Ga5P3Se3 (Pm), S substituting for Se (2-fold site), 1 in 9 / vdW-DF3-opt1 / calculated largest gap near E<sub>F</sub>: 0.795 eV / calculated HOMO-LUMO energy gap ΔE<sub>HL</sub>: 0.795 eV